Relaxed structures from a DFT study of interstitial Mn in YAl3N4 (Cm)

They can include metastable forms and reference structures, such as a clean host or a free molecule. Learned potentials proposed many of the starting structures, and made any amorphous part.

A periodic cell (Al27MnN36Y9, charge +1, net moment 4 μB), relaxed in HSE06:
73
Lattice="0 -9.8123 0 9.1326 0 5.0285 -8.6343 -4.9061 5.0669" pbc="T T T"
Y 0.074 -6.546 0.082
N -0.065 -8.274 1.327
N -0.07 -4.818 1.325
N 0.1 -1.641 1.413
Al 1.626 -8.261 2.063
Al 1.614 -4.822 2.069
Al 1.808 -1.638 2.142
Mn 3.699 -6.487 2.259
Al -1.383 -11.45 2.527
Al -1.438 -8.202 2.528
Al -1.442 -4.886 2.528
N 4.869 -8.096 3.421
N 4.866 -5.007 3.42
N -1.324 -9.813 3.548
N -1.259 -6.544 3.462
N -1.33 -3.274 3.548
N 4.677 -1.64 3.457
N 1.228 -8.18 3.927
N 1.218 -4.903 3.933
N -4.728 -13.064 3.965
N 1.22 -11.45 4
N -4.728 -9.84 3.967
N -4.656 -6.545 3.999
N 7.189 -3.252 3.979
N 7.196 -0.033 3.982
N 7.182 -6.549 4.2
Al -5.668 -11.451 4.362
Al 0.341 -9.791 4.485
Al -5.55 -8.178 4.503
Al 0.354 -6.544 4.465
Al -5.548 -4.913 4.501
Al 0.336 -3.295 4.487
Al 6.288 -1.641 4.504
Al 6.389 -8.291 4.716
Al 6.387 -4.809 4.713
Y 3.212 -8.161 4.937
Y 3.205 -4.927 4.946
Y 3.159 -11.448 5.068
Y -2.721 -6.546 5.074
Y -2.82 -13.006 5.162
Y -2.817 -9.899 5.16
N -6.409 -11.455 6.194
N 3.389 -9.76 6.325
N 3.312 -6.546 6.321
N 3.388 -3.322 6.323
N -2.011 -11.453 6.415
N -2.573 -8.206 6.401
N -2.57 -4.888 6.401
N 0.252 -9.694 6.48
N 0.071 -6.547 6.524
N 0.254 -3.397 6.482
N 5.999 -1.638 6.534
N -5.86 -14.703 6.574
N -5.864 -8.198 6.575
N 5.96 -8.196 6.599
N 5.958 -4.895 6.596
Al -0.273 -11.452 7.01
Al -0.86 -8.181 7.14
Al -0.857 -4.912 7.141
Al 5.031 -9.825 7.16
Al 4.984 -6.545 7.159
Al 5.031 -3.263 7.16
Al 1.936 -9.712 7.452
Al -4.026 -8.191 7.536
Al 1.861 -6.546 7.469
Al -4.025 -4.9 7.535
Al 1.938 -3.375 7.453
Al -2.735 -11.464 8.019
N 1.804 -11.45 8.279
N 2.001 -8.148 8.498
N 2.002 -4.942 8.496
Y 0.486 -8.117 10.082
Y 0.493 -4.975 10.084

A periodic cell (Al27MnN36Y9, net moment 3 μB), relaxed in HSE06 with forces of up to 0.16 eV/Å left:
73
Lattice="0 -9.8123 0 9.1326 0 5.0285 -8.6343 -4.9061 5.0669" pbc="T T T"
Y 0.055 -3.322 0.038
N 0.047 -8.214 1.4
N 0.203 -5.003 1.352
N 0.174 -1.659 1.362
Al 1.871 -1.665 2.127
N 2.801 -6.663 2.232
Al 1.856 -4.974 2.207
Al 1.616 -8.247 2.333
Al -1.386 -8.191 2.521
Al -1.293 -4.96 2.461
Al -1.334 -1.643 2.457
Al 4.771 -6.582 2.636
N -1.21 -3.294 3.404
N -1.297 -9.865 3.504
N 4.915 -8.239 3.536
N -1.24 -6.548 3.501
N 4.853 -4.898 3.5
N 4.754 -1.655 3.451
Al -5.534 -11.309 3.812
N -4.605 -9.699 3.763
N -4.653 -6.539 3.917
N -4.578 -3.273 3.923
N 1.247 -4.897 4.042
N 1.285 -1.643 3.992
N 1.132 -8.242 4.121
Al -5.527 -4.932 4.294
Al -5.536 -8.172 4.401
Al 6.485 -8.185 4.533
Al 6.445 -4.921 4.506
Al 0.39 -3.277 4.466
Al 6.38 -1.649 4.466
Al 0.306 -9.863 4.553
Al 0.347 -6.541 4.556
Y 3.211 -8.119 4.89
Y -8.354 -11.53 5.048
Y 3.239 -11.44 5.045
Y 3.25 -4.91 4.984
Y -2.586 -13.07 5.117
Y -2.825 -9.87 5.092
Y -2.758 -6.55 5.067
Y -8.531 -4.925 5.091
Mn -5.321 -12.543 5.754
N 3.374 -9.721 6.275
N 3.364 -6.552 6.331
N -2.57 -8.199 6.379
N -2.54 -4.93 6.41
N 3.423 -3.3 6.366
N -2.471 -11.446 6.476
N 0.062 -9.784 6.508
N 6.08 -8.138 6.496
N 0.089 -6.55 6.537
N 6.086 -4.927 6.502
N 0.067 -3.302 6.465
N 6.038 -1.626 6.472
N -5.814 -14.681 6.614
N -5.791 -8.23 6.557
Al 5.112 -9.715 6.991
Al -0.875 -8.179 7.145
Al 5.077 -6.55 7.077
Al 5.152 -3.309 7.069
Al -0.765 -11.434 7.197
Al -0.84 -4.933 7.166
Al 1.816 -9.711 7.323
Al 1.827 -3.31 7.34
Al 1.863 -6.556 7.434
Al -3.993 -8.2 7.549
Al -3.965 -4.907 7.573
N 1.903 -11.407 8.117
N 1.985 -4.899 8.392
N 1.971 -8.168 8.452
N -1.355 -8.174 9.029
N -1.319 -4.943 9.046
N -1.246 -11.45 9.083

A periodic cell (Al27MnN36Y9, charge -1, net moment 2 μB), relaxed in HSE06 with forces of up to 0.10 eV/Å left:
73
Lattice="0 -9.8123 0 9.1326 0 5.0285 -8.6343 -4.9061 5.0669" pbc="T T T"
Y 0.112 -3.293 0.062
N 0.046 -8.206 1.429
N 0.214 -4.991 1.363
N 0.21 -1.592 1.361
N 2.841 -3.285 1.596
N 2.812 -6.7 2.232
Al 1.862 -4.978 2.239
Al 1.851 -1.601 2.249
N 2.807 -9.712 2.271
Al -1.389 -8.188 2.549
Al 1.565 -8.227 2.463
Al -1.314 -4.949 2.45
Al -1.312 -1.614 2.457
Al 4.711 -9.784 2.636
Al 4.747 -6.594 2.632
N -1.234 -3.286 3.379
N -1.313 -9.858 3.528
N -1.305 -6.517 3.518
N 4.877 -4.9 3.492
N 4.88 -1.669 3.495
N 5.008 -8.186 3.601
N -4.641 -9.757 3.77
N -4.647 -6.553 3.798
N -4.53 -3.262 3.775
Al -5.534 -11.414 3.87
Al -5.531 -4.889 3.902
N 1.197 -11.475 4.073
N 1.218 -4.905 4.067
N 1.024 -8.187 4.219
Al -5.531 -8.164 4.267
Al 6.475 -4.921 4.488
Al 0.339 -3.286 4.477
Al 6.471 -1.634 4.49
Al 0.268 -9.856 4.602
Al 6.558 -8.179 4.572
Al 0.276 -6.515 4.591
Y 3.189 -8.17 4.797
Y 3.24 -1.598 4.944
Y 3.253 -4.929 4.958
Y -2.636 -13.076 5.112
Y -8.319 -11.52 5.069
Y -2.852 -9.847 5.096
Y -2.834 -6.512 5.091
Y -8.344 -4.878 5.06
Mn -5.403 -12.936 5.784
N 3.375 -9.739 6.246
N 3.376 -6.608 6.256
N 3.432 -3.261 6.271
N -2.574 -8.18 6.374
N -2.557 -4.91 6.45
N 6.086 -4.933 6.449
N 0.006 -3.28 6.442
N -2.515 -11.436 6.458
N 0.04 -9.796 6.54
N 6.106 -8.172 6.511
N 0.031 -6.552 6.535
N 6.092 -1.608 6.452
Al 5.104 -9.749 6.979
Al 5.1 -6.59 6.993
Al 5.182 -3.268 6.972
Al -0.807 -11.434 7.198
Al -0.881 -8.178 7.153
Al -0.835 -4.918 7.19
Al 1.794 -3.267 7.218
Al 1.824 -9.748 7.309
Al 1.824 -6.589 7.315
Al -3.97 -8.186 7.577
N 1.916 -11.434 8.116
N 1.927 -4.905 8.13
N 1.958 -8.168 8.404
N -1.293 -8.182 9.046
N -1.198 -11.44 9.09
N -1.21 -4.923 9.082

A periodic cell (Al27MnN36Y9, charge -2, net moment 3 μB), relaxed in HSE06:
73
Lattice="0 -9.8123 0 9.1326 0 5.0285 -8.6343 -4.9061 5.0669" pbc="T T T"
N 0.263 -4.963 1.361
N 0.263 -1.601 1.359
N 0.07 -8.192 1.465
N 2.807 -9.716 2.423
N 2.814 -6.662 2.398
Al -1.28 -4.945 2.443
Al 1.807 -4.941 2.407
Al -1.277 -1.605 2.445
Al 1.804 -1.624 2.406
Al -1.424 -8.182 2.543
N 2.819 -3.28 2.531
Al 1.525 -8.204 2.583
Al 4.752 -9.795 2.701
Al 4.76 -6.568 2.704
Al 4.715 -3.275 2.681
N -1.183 -3.277 3.348
N -1.385 -9.843 3.532
N -1.383 -6.519 3.529
N -4.65 -9.827 3.64
N 5.043 -8.182 3.606
N -4.645 -6.512 3.64
N 5.022 -4.927 3.565
N 5.024 -1.625 3.562
N -4.417 -3.256 3.679
Al -5.533 -11.502 3.793
Al -5.54 -8.169 3.846
Al -5.535 -4.834 3.809
N 1.078 -11.408 4.179
N 1.084 -4.96 4.179
N 0.967 -8.184 4.31
Al 6.591 -4.924 4.521
Al 0.328 -3.277 4.504
Al 6.591 -1.621 4.518
Al 0.169 -9.839 4.647
Al 6.599 -8.182 4.562
Al 0.172 -6.527 4.642
Y 3.196 -8.17 4.782
Y 3.233 -4.879 4.83
Y 3.23 -1.649 4.822
Y -2.573 -3.273 5.017
Y -8.26 -11.517 5.068
Y -2.961 -9.831 5.096
Y -8.329 -8.192 5.074
Y -2.957 -6.537 5.095
Y -8.254 -4.858 5.064
Mn -5.46 -13.054 5.87
N 3.387 -9.798 6.158
N 3.39 -6.549 6.159
N 3.448 -3.264 6.239
N -2.618 -11.478 6.414
N -2.631 -8.185 6.411
N -2.625 -4.886 6.411
N 6.169 -4.924 6.424
N -0.061 -3.273 6.438
N 6.175 -1.615 6.422
N -0.06 -9.819 6.547
N 6.107 -8.179 6.469
N -0.062 -6.538 6.543
Al 5.128 -9.814 6.884
Al 5.129 -6.537 6.885
Al 5.237 -3.265 6.886
Al -0.873 -11.45 7.186
Al 1.784 -9.799 7.184
Al -0.904 -8.178 7.174
Al 1.784 -6.547 7.18
Al -0.877 -4.907 7.183
Al 1.765 -3.268 7.164
N 1.902 -11.44 8.066
N 1.902 -8.171 8.13
N 1.903 -4.906 8.058
N -1.146 -11.464 9.082
N -1.18 -8.179 9.076
N -1.142 -4.893 9.079

A periodic cell (Al27MnN36Y9, charge +7), relaxed in HSE06:
73
Lattice="0 -9.8123 0 9.1326 0 5.0285 -8.6343 -4.9061 5.0669" pbc="T T T"
Y 0.118 -3.248 0.117
N -0.54 -8.407 1.022
N 2.33 -9.576 1.418
N 0.168 -4.941 1.377
N 0.266 -1.421 1.433
N 2.365 -6.796 1.65
Al 1.785 -4.837 2.237
Al 1.9 -1.82 2.223
Al 0.6 -9.254 2.311
Al -1.287 -11.38 2.484
N 4.472 -8.135 2.541
Al -1.311 -4.932 2.497
Al -1.593 -8.077 2.554
N -1.081 -9.737 3.448
N -1.283 -3.232 3.4
Al -5.493 -11.532 3.531
N -1.228 -6.525 3.482
N 4.708 -1.64 3.459
N 4.814 -4.926 3.578
N -4.644 -9.875 3.805
N 6.907 -9.717 3.909
N 1.164 -8.293 3.921
N 1.317 -11.44 4.021
N 7.185 -6.564 3.978
N -4.698 -6.507 3.953
N 1.339 -4.914 4.041
Al -5.523 -8.224 4.422
Al -5.655 -4.974 4.361
Al 0.39 -3.267 4.441
Al 0.401 -6.606 4.458
Al 6.306 -1.681 4.521
Al 6.462 -4.828 4.594
N -4.98 -12.983 4.717
Al 0.411 -9.819 4.742
Y 3.237 -8.079 4.65
Y -2.716 -9.851 5.019
Al 6.902 -8.153 5.021
Y -2.717 -13.042 5.125
Y 3.236 -11.425 5.136
Y -2.759 -6.575 5.061
Y -8.373 -11.511 5.15
Y 3.279 -4.727 5.187
N 3.331 -9.625 6.183
N 3.337 -6.545 6.192
N -2.322 -4.922 6.276
Mn -5.462 -13.01 6.441
N -2.195 -11.425 6.357
N -2.569 -8.239 6.403
N 0.277 -3.283 6.41
N 6.157 -11.325 6.464
N 0.165 -6.594 6.495
N 6.097 -4.916 6.507
N 0.149 -9.731 6.591
N -5.808 -8.251 6.57
N 5.909 -8.071 6.621
Al -0.611 -4.917 6.837
Al 5.491 -3.212 6.87
N 3.678 -3.012 6.905
Al 5.017 -9.675 7.01
Al -0.52 -11.43 7.147
Al 4.965 -6.495 7.106
Al -0.857 -8.158 7.171
Al 1.87 -9.642 7.402
Al 1.906 -6.617 7.371
Al -4.006 -8.233 7.545
Al 1.849 -3.272 7.468
Al -3.225 -4.944 7.82
Al -3.098 -11.373 7.894
N 1.816 -11.374 8.262
N 1.966 -4.907 8.345
N 1.998 -8.13 8.507
N -1.314 -8.1 9.096
Y 0.331 -5.164 9.751

A periodic cell (Al27MnN36Y9, charge +6, net moment 1 μB), relaxed in HSE06 with forces of up to 0.21 eV/Å left:
73
Lattice="0 -9.8123 0 9.1326 0 5.0285 -8.6343 -4.9061 5.0669" pbc="T T T"
Y 0.115 -3.242 0.104
N -0.543 -8.388 1.038
N 2.273 -9.653 1.28
N 0.146 -4.916 1.383
N 0.23 -1.451 1.422
N 2.328 -6.699 1.579
Al 1.791 -4.827 2.22
Al 1.923 -1.752 2.164
Al 0.643 -9.236 2.278
Al -1.293 -11.383 2.486
Al -1.323 -4.923 2.5
Al -1.592 -8.083 2.566
N 4.465 -8.147 2.67
N -1.29 -3.229 3.408
N -1.083 -9.738 3.451
N -1.243 -6.52 3.489
N 4.74 -1.642 3.468
Al -5.491 -11.573 3.58
N 4.821 -4.915 3.583
N -4.654 -9.892 3.813
N 6.954 -9.731 3.916
N 1.18 -8.278 3.877
N 1.325 -11.426 3.991
N 7.182 -6.565 3.983
N -4.716 -6.509 3.956
N 1.34 -4.904 4.032
Al -5.524 -8.222 4.419
Al 0.399 -6.59 4.442
Al -5.706 -4.973 4.422
Al 0.396 -3.253 4.423
Al 6.332 -1.689 4.526
Al 6.463 -4.831 4.595
N -4.961 -13.024 4.726
Al 0.418 -9.822 4.713
Y 3.238 -8.088 4.689
Y -2.724 -9.857 5.024
Al 6.916 -8.154 5.028
Y -2.715 -13.045 5.134
Y 3.242 -11.437 5.113
Y -2.781 -6.558 5.072
Y -8.345 -11.504 5.176
Y 3.28 -4.729 5.184
N 3.333 -9.653 6.193
N 3.347 -6.542 6.198
N -2.315 -4.922 6.301
N -2.22 -11.415 6.372
N -2.566 -8.233 6.395
N 0.267 -3.274 6.395
Mn -5.446 -12.987 6.526
N 6.151 -11.335 6.47
N 0.171 -6.604 6.466
N 6.091 -4.915 6.512
N 0.157 -9.735 6.572
N -5.8 -8.232 6.559
N 5.906 -8.083 6.628
Al -0.601 -4.92 6.858
Al 5.47 -3.216 6.881
N 3.662 -3.015 6.877
Al 5.015 -9.698 7.021
Al -0.538 -11.429 7.147
Al 4.962 -6.498 7.126
Al -0.853 -8.16 7.154
Al 1.875 -9.667 7.404
Al 1.906 -6.614 7.364
Al -3.997 -8.228 7.546
Al 1.844 -3.275 7.451
Al -3.208 -4.928 7.849
Al -3.114 -11.392 7.917
N 1.818 -11.388 8.27
N 1.956 -4.921 8.294
N 1.999 -8.14 8.491
N -1.308 -8.114 9.082
Y 0.383 -5.131 9.772

A periodic cell (Al27MnN36Y9, charge +3, net moment 4 μB), relaxed in HSE06 with forces of up to 0.13 eV/Å left:
73
Lattice="0 -9.8123 0 9.1326 0 5.0285 -8.6343 -4.9061 5.0669" pbc="T T T"
Y 0.001 -6.605 0.079
Y 0.003 -3.214 0.078
N 0.149 -4.909 1.318
N 0.203 -8.355 1.435
N 0.203 -1.464 1.434
Al 2.119 -8.096 1.998
Al 2.121 -1.717 1.994
Al 1.86 -4.907 2.072
Al -1.364 -4.91 2.425
Al -1.48 -8.138 2.456
Al -1.48 -1.681 2.455
Mn 0.545 -9.816 2.633
N 4.654 -8.173 3.412
N -1.22 -6.547 3.398
N -1.221 -3.272 3.398
N 4.654 -1.645 3.413
N -1.262 -9.815 3.515
N 4.735 -4.909 3.457
N 1.225 -11.297 3.922
N -4.683 -9.81 3.935
N 1.226 -8.321 3.924
N 1.284 -4.905 3.929
N 7.218 -6.571 4.004
N -4.635 -6.549 3.953
N -4.636 -3.26 3.953
N 7.218 -3.238 4.005
Al -5.532 -11.451 4.441
Al -5.531 -8.172 4.439
Al 6.273 -8.175 4.447
Al 0.368 -6.536 4.443
Al -5.506 -4.905 4.42
Al 0.367 -3.275 4.443
Al 6.272 -1.636 4.448
Al 6.336 -4.906 4.501
Al 0.37 -9.808 4.926
Y -2.71 -13.071 5.043
Y 3.181 -11.436 5.041
Y 3.184 -8.19 5.043
Y -2.71 -6.556 5.042
Y 3.213 -4.907 5.042
Y -2.805 -9.814 5.094
N -2.559 -4.908 6.348
N -2.543 -11.45 6.409
N 3.286 -9.814 6.395
N -2.543 -8.177 6.408
N 3.336 -6.559 6.365
N 3.336 -3.254 6.365
N -5.772 -11.398 6.499
N -5.771 -8.228 6.498
N 5.99 -8.189 6.486
N 0.103 -6.558 6.481
N -5.74 -4.906 6.492
N 6.007 -4.906 6.504
N 0.104 -3.254 6.479
N 5.991 -1.623 6.486
N 0.085 -9.811 6.727
Al 5.005 -9.813 7.119
Al 5.03 -6.53 7.117
Al -0.867 -4.906 7.069
Al 5.03 -3.281 7.117
Al -0.878 -11.479 7.216
Al -0.879 -8.144 7.216
Al -3.991 -11.424 7.538
Al -3.99 -8.206 7.538
Al 1.867 -6.554 7.476
Al -3.976 -4.909 7.512
Al 1.867 -3.263 7.476
Al 1.888 -9.815 7.612
N 2.001 -4.908 8.446
N 1.948 -11.48 8.54
N 1.949 -8.15 8.539
N -1.503 -4.904 8.953
Y 0.436 -4.909 9.909

A periodic cell (Al27MnN36Y9, charge -2, net moment 1 μB), relaxed in HSE06:
73
Lattice="0 -9.8123 0 9.1326 0 5.0285 -8.6343 -4.9061 5.0669" pbc="T T T"
N 0.066 -8.288 1.427
N 0.207 -4.989 1.392
N 0.203 -1.693 1.377
N 2.78 -6.718 2.312
Al 1.778 -4.983 2.398
N 2.777 -3.341 2.384
Al 1.739 -1.714 2.438
Al 1.603 -8.378 2.45
Al -1.403 -8.216 2.535
Al -1.321 -4.932 2.478
Al -1.318 -1.659 2.502
N 2.782 -9.896 2.571
Al 4.694 -9.837 2.671
Al 4.663 -3.318 2.673
N -1.316 -3.315 3.448
N -1.427 -9.862 3.534
N -4.625 -9.598 3.522
N -1.386 -6.553 3.489
N 5.031 -8.21 3.591
N 4.963 -4.984 3.571
N 4.981 -1.681 3.572
N -4.602 -6.42 3.652
N -4.661 -3.15 3.719
Al -5.566 -11.203 3.757
Al -5.552 -4.809 3.859
N 0.999 -11.488 4.198
N 0.974 -8.22 4.206
N 1.09 -4.987 4.186
Al 6.596 -8.173 4.537
Al 6.562 -4.933 4.501
Al 6.544 -1.661 4.516
Al 0.143 -9.858 4.62
Al 0.175 -6.576 4.582
Al 0.233 -3.332 4.577
Y 3.175 -8.163 4.726
Y 3.171 -1.603 4.812
Y 3.222 -4.948 4.896
Y -2.799 -13.044 5.138
Y -8.232 -11.546 5.104
Y -3.041 -9.884 5.102
Y -8.364 -8.253 5.067
Y -2.92 -6.566 5.09
Y -8.344 -4.954 5.065
Mn -5.442 -12.467 5.708
N 3.371 -9.738 6.165
N 3.407 -3.272 6.189
N 3.398 -6.654 6.308
N -2.675 -8.232 6.41
N 6.125 -8.132 6.442
N -2.634 -4.932 6.422
N 6.139 -4.849 6.423
N 6.137 -1.623 6.438
N -2.446 -11.426 6.471
N -0.039 -9.779 6.525
N -0.098 -6.551 6.506
N -0.025 -3.312 6.503
Al 5.189 -9.789 6.814
Al 5.234 -6.439 6.886
Al 5.14 -3.221 6.936
Al -0.778 -11.443 7.213
Al 1.727 -9.753 7.165
Al -0.949 -8.197 7.155
Al 1.677 -6.5 7.204
Al -0.918 -4.911 7.177
Al 1.782 -3.247 7.187
Al -3.834 -11.529 7.685
N 1.864 -11.384 8.037
N 1.897 -4.882 8.113
N 1.859 -8.122 8.168
Al 3.665 -8.001 8.17
N -1.126 -11.455 9.114
N -1.197 -8.199 9.068
N -1.191 -4.931 9.079

A periodic cell (Al27MnN36Y9, charge -2, net moment 3 μB), relaxed in HSE06:
73
Lattice="0 -9.8123 0 9.1326 0 5.0285 -8.6343 -4.9061 5.0669" pbc="T T T"
N 0.085 -8.27 1.44
N 0.231 -4.993 1.382
N 0.218 -1.673 1.383
N 2.79 -6.724 2.309
Al 1.796 -4.992 2.408
N 2.778 -3.337 2.367
Al 1.752 -1.698 2.445
Al 1.622 -8.377 2.469
Al -1.389 -8.209 2.538
Al -1.304 -4.936 2.463
Al -1.307 -1.649 2.49
N 2.792 -9.895 2.708
Al 4.696 -9.847 2.695
Al 4.764 -6.614 2.67
Al 4.657 -3.327 2.681
N -1.283 -3.317 3.425
N -1.424 -9.863 3.533
N -4.614 -9.562 3.505
N -1.395 -6.541 3.495
N 5.026 -8.211 3.602
N -4.596 -6.407 3.645
N 4.95 -4.979 3.597
N 4.998 -1.696 3.576
N -4.598 -12.9 3.698
Al -5.527 -11.187 3.667
Al -5.587 -4.79 3.971
N 1 -11.492 4.206
N 0.957 -8.217 4.22
N 1.102 -4.994 4.194
Al 6.595 -8.178 4.534
Al 6.562 -4.923 4.505
Al 6.564 -1.655 4.514
Al 0.143 -9.863 4.619
Al 0.165 -6.574 4.59
Al 0.254 -3.335 4.567
Y 3.16 -8.194 4.733
Y 3.176 -1.603 4.801
Y 3.224 -4.961 4.95
Y -8.267 -11.552 5.085
Y -3.052 -9.864 5.073
Y -8.341 -8.233 5.075
Y -2.944 -6.58 5.098
Y -8.308 -4.936 5.069
Y -2.746 -3.307 5.087
Mn -5.447 -12.502 5.642
N 3.364 -9.762 6.183
N 3.404 -3.256 6.202
N 3.41 -6.691 6.327
N -2.58 -11.472 6.423
N -2.681 -8.251 6.416
N 6.148 -8.123 6.435
N -2.641 -4.948 6.435
N 6.152 -4.843 6.418
N 6.154 -1.61 6.429
N -0.077 -9.807 6.525
N -0.111 -6.558 6.508
N -0.063 -3.296 6.489
Al 5.205 -9.771 6.8
Al 5.25 -6.431 6.901
Al 5.151 -3.209 6.921
Al -0.87 -11.454 7.177
Al 1.702 -9.763 7.17
Al -0.956 -8.201 7.16
Al 1.668 -6.498 7.2
Al -0.916 -4.917 7.185
Al 1.769 -3.241 7.188
N 1.876 -11.38 8.07
Al 3.654 -7.971 8.128
N 1.894 -4.878 8.068
N 1.848 -8.129 8.156
N -1.152 -11.454 9.08
N -1.184 -8.202 9.073
N -1.182 -4.922 9.074

A periodic cell (Al27MnN36Y9, charge +7), relaxed in HSE06 with forces of up to 0.20 eV/Å left:
73
Lattice="0 -9.8123 0 9.1326 0 5.0285 -8.6343 -4.9061 5.0669" pbc="T T T"
N -0.13 -1.637 1.194
N 0.181 -8.141 1.531
N 0.181 -4.948 1.526
Al 1.986 -8.159 1.965
Al 1.984 -4.926 1.968
Al 1.53 -1.637 1.973
Al -1.39 -11.451 2.518
Al -1.347 -8.202 2.526
Al -3.487 -6.541 2.484
Al -1.346 -4.888 2.525
N 4.97 -8.155 3.391
N -1.828 -6.545 3.41
N 4.972 -4.938 3.387
N 5.02 -1.639 3.423
N -1.214 -9.8 3.502
N -1.209 -3.29 3.5
N -4.982 -6.543 3.727
N 1.261 -1.636 3.841
N -4.619 -9.829 3.887
N -4.618 -3.257 3.887
N 1.457 -7.954 4.034
N 1.456 -5.114 4.029
Al -5.66 -8.365 4.296
Al -5.659 -4.721 4.296
Al -5.469 -11.449 4.385
Al 0.347 -9.93 4.516
Al 6.523 -8.036 4.545
Al 6.521 -5.052 4.544
Al 0.353 -3.167 4.513
Al 6.576 -1.637 4.699
Y 3.281 -1.633 4.806
Mn 1.244 -6.538 4.913
Y -8.539 -14.619 5.101
Y -2.743 -9.729 5.074
Y -8.541 -8.28 5.099
Y 3.653 -8.19 5.12
Y 3.646 -4.883 5.107
Y -2.74 -3.36 5.071
Y -8.446 -11.449 5.157
Al -1.663 -6.545 5.232
N 2.56 -6.535 5.97
Y -4.393 -6.543 6.13
N 0.036 -6.543 6.142
N -6.089 -8.124 6.235
N -6.092 -4.964 6.232
N -2.455 -11.452 6.31
N 3.398 -9.893 6.255
N -2.31 -7.941 6.26
N -2.309 -5.147 6.259
N 3.399 -3.187 6.256
N 0.195 -9.871 6.429
N 5.953 -8.176 6.432
N 5.952 -4.908 6.431
N 0.196 -3.217 6.428
N -5.71 -11.45 6.471
N 6.069 -1.636 6.543
Al -0.786 -11.451 7.107
Al 5.077 -9.888 7.1
Al -0.532 -8.269 7.09
Al -0.529 -4.819 7.092
Al 5.075 -3.198 7.099
Al -3.899 -11.453 7.443
Al 1.92 -9.912 7.366
Al 1.92 -3.176 7.365
Al 2.407 -6.544 7.813
Al -2.989 -8.221 7.948
Al -2.988 -4.869 7.948
N 1.876 -8.242 8.297
N 1.873 -4.848 8.296
N 2.035 -11.45 8.453
N -1.359 -8.225 8.934
N -1.359 -4.862 8.936
N -1.182 -11.45 9.026

A periodic cell (Al27MnN36Y9, charge +7), relaxed in HSE06 with forces of up to 0.17 eV/Å left:
73
Lattice="0 -9.8123 0 9.1326 0 5.0285 -8.6343 -4.9061 5.0669" pbc="T T T"
Y 0.096 -9.703 0.065
Y 0.23 -6.546 0.145
Y 0.094 -3.392 0.067
N -0.12 -1.641 1.185
N 0.228 -8.12 1.64
N 0.233 -4.967 1.648
Al 2.086 -8.187 1.982
Al 2.092 -4.897 1.989
Al 1.544 -1.638 1.975
Al -1.398 -11.452 2.518
Al -3.504 -6.543 2.483
Al -1.38 -8.206 2.56
Al -1.38 -4.883 2.564
N 4.983 -8.148 3.391
N -1.843 -6.545 3.432
N 4.982 -4.94 3.392
N 5.016 -1.638 3.445
N -1.236 -9.812 3.493
N -1.234 -3.277 3.495
N -5.012 -6.542 3.691
N 1.261 -1.636 3.826
N -4.621 -9.82 3.884
N 1.416 -8.106 3.93
N 1.423 -4.974 3.928
N -4.62 -3.264 3.886
Al -5.671 -8.345 4.259
Al -5.671 -4.739 4.258
Al -5.459 -11.449 4.38
Al 0.373 -9.885 4.472
Al 6.527 -8.032 4.547
Al 6.528 -5.055 4.547
Al 0.377 -3.206 4.471
Al 6.58 -1.637 4.706
Mn 1.157 -6.544 4.818
Y 3.266 -1.636 4.821
Y -2.744 -9.727 5.085
Y 3.641 -8.199 5.102
Y 3.637 -4.889 5.102
Y -2.742 -3.357 5.087
Al -1.675 -6.543 5.264
N 2.5 -6.543 5.893
Y -4.376 -6.538 6.127
N -0.002 -6.542 6.144
N -6.089 -8.111 6.208
N -6.093 -4.975 6.208
N -2.43 -11.447 6.322
N 3.394 -9.889 6.271
N -2.331 -7.949 6.269
N -2.33 -5.136 6.268
N 3.396 -3.198 6.272
N 0.199 -9.864 6.413
N 5.981 -8.173 6.439
N 5.983 -4.912 6.439
N 0.199 -3.221 6.413
N -5.676 -11.45 6.46
N 6.064 -1.636 6.543
Al -0.755 -11.448 7.101
Al 5.076 -9.884 7.099
Al -0.52 -8.258 7.089
Al -0.514 -4.829 7.089
Al 5.076 -3.201 7.101
Al -3.866 -11.45 7.448
Al 1.905 -9.905 7.368
Al 1.905 -3.182 7.367
Al 2.328 -6.543 7.735
Al -2.982 -8.215 7.96
Al -2.981 -4.872 7.96
N 1.836 -8.237 8.312
N 1.836 -4.849 8.309
N 2.021 -11.45 8.474
N -1.351 -8.229 8.953
N -1.351 -4.858 8.952
N -1.138 -11.45 9.061
